Calculated properties

Ge-doped antipolar orthorhombic Pbca Hf0.75Zr0.25O2 with 6.25% of the cation sites occupied by Ge, unstressed, disorder represented by a single Hf23Zr7Ge2O64 quasirandom cell
functional: r2SCAN+rVV10
mean net Bader charge of Ge: 2.49 e
mean net Bader charge of Hf: 2.73 e
mean net Bader charge of Zr: 2.69 e
mean net Bader charge of O: -1.35 e

ZrO2:(Ge,Sn) in the polar Pca2₁ phase, on 3.12% and 3.12% of cation sites respectively, unstressed, disorder represented by a single Zr30GeSnO64 quasirandom cell
functional: r2SCAN+rVV10
mean net Bader charge of Ge: 2.51 e
mean net Bader charge of Zr: 2.69 e
mean net Bader charge of Sn: 2.59 e
mean net Bader charge of O: -1.34 e